With our DFT code (r2SCAN), we obtain for germanium-doped GaAs with a dopant concentration of 10^18 cm⁻³, annealed at 350 °C after growth at 1000 °C, an anion share of 0 and a hydrogen partial pressure of 10^−3.5 bar a log₁₀ of the valence-band hole concentration in cm⁻³ of 18.14, a log10 of the compensating charge concentration in cm⁻³ of 13.05, a log₁₀ of the solubility C_sol in cm⁻³ of 20.48 and a supersaturation (μ − μ_sat) of -1.10 eV.
Calculations on the rhombohedral TbAlCH (10-14) surface (space group R-3m) with r²SCAN yield a workfunction of 2.4 eV.
With r²SCAN, we obtain for Ba2CeO4 (space group Pbam) a cell volume per atom of 19 Å³/atom.
Calculations on CuXeI (space group P21/c) with r2SCAN+D4 yield a cell volume per atom of 37 Å³/atom.
With r²SCAN, we obtain for monoclinic MoSb2 (space group C2/m) an enthalpy of formation of 0.0 eV per atom.
With r²SCAN, we obtain for monoclinic BLi5O8Si2 (space group Pc) a magnetic moment of 0.0 μB/atom.
Calculations on rhombohedral O3TeZn (space group R-3) with r2SCAN+D4 yield a magnetic moment of 0.0 μB/atom.
With RPBE, we obtain for the (10-11) surface of Ba2Bi (space group P63/mmc) an E_ad of N using RPBE of -1.36 eV.
With GGA-PBE, we obtain for trigonal Cs2Lu4Rh11 (space group P-3m1) a cell volume per atom of 27 Å³/atom.
Calculations on orthorhombic Gd2O2Se3 (space group Fmm2) with r²SCAN yield a magnetic moment of 0.0 μB/atom.
Calculations on tetragonal AuHfPd2 (space group I4/mmm) with GGA-PBE yield a cell volume per atom of 17 Å³/atom.
With VASP (PBE, initial state), we obtain for a surface of H2N–Si–CH2–Si(O)–H dimers strained by +1.5% an O 1s core-level shift of -0.31 eV, a N 1s core-level shift of -0.49 eV, a Si(2p) core-electron binding energy shift at the left atom of 0.02 eV and a Si 2p chemical shift for the right-hand atom of 0.11 eV.